Calculated properties

[r²SCAN] InGaZnO4 in a low-density amorphous state at 4.75 g/cm³, O atom (bonded to 1 In and 2 Ga; 3.30 Å from the defect) at an O vacancy holding one H (charge +1; as H on metal; the missing O was bonded to 2 In and 1 Ga; nearest metals Ga at 1.8 Å, In at 2.3 Å, In at 2.7 Å, Zn at 3.2 Å and In at 3.5 Å) (remark: not checked against measurements; a learned potential made the glass; without the cell's charged background, about 0.2 eV higher per unit of positive charge; with the core hole its sign may differ): initial-state O 1s core-level shift (CLS) from the mean O binding energy in the defect-free film = 0.35 eV, defect-induced initial-state shift in the O 1s binding energy of the same atom = 0.28 eV
[ωB97M-V/SMD//B3LYP-D4] Si–O bond cleavage in Si(OH)F2-OSiH3 (a cluster model of SiO2) by HF2⁻ in aqueous solution, 1 further explicit water, etchant at 1 mol/L, associative path (remark: this method missed its lab check; with so few waters the separated reactants lie too high, so the etchant seems too reactive): gas-phase electronic contribution to ΔG‡ at 25 °C = -5.2 kJ mol⁻¹, contribution of implicit solvation to the free energy of activation at 25 °C = 44.9 kJ mol⁻¹, ΔZPE term of the free-energy barrier ΔG‡ at 25 °C = -1.2 kJ mol⁻¹, ΔH‡_thermal (25 °C, excl. ZPE) = -1.9 kJ mol⁻¹, contribution of the entropy of activation to ΔG‡ at 25 °C (−TΔS‡) = 3.1 kJ mol⁻¹
[r2SCAN with spin–orbit coupling] Pt2CuIn in P4/mmm (remark: not checked against measurements): AFS (sum of spin-up and spin-down) = 19.3 Å⁻², vF (Fermi-surface average) = 7.83 ×10⁵ m/s, electronic density of states at the Fermi energy, N(EF) = 0.260 states/(eV atom)
[RPBE] Ru monomer on Mo(110) with a quarter of the first-layer atoms replaced by Ni (remark: the same calculation in r2SCAN+rVV10 missed its lab check on metal adatoms; the added element's arrangement is assumed): adatom binding energy relative to the free atom (negative = bound) = -5.642 eV